DFT results

## Y_Hf–V_O complex at the 180° (100) domain wall in orthorhombic Pca2_1 HfO$_2$, tetragonal order retained and polar layers in registry across the DW, defect charge +1, sites (0.5, 0, 0.5) and (0.25, -0.25, 0.25) of the nonpolar reference cell, O site coordination 3, 1 pair/51 Å² of DW, DW propagation by intra-tetrahedral O displacement
r2SCAN+rVV10 results
remark: not checked against measurements; the wall slides freely from some places; the fixed cell favours places midway through a step; depends on the cell's width; uncorrected for its images' field, which can attract the wall
highest overall energy barrier for domain-wall motion past the defect in the easier direction: 0.894 eV
overall migration barrier of the domain wall past the defect in the harder direction: 1.165 eV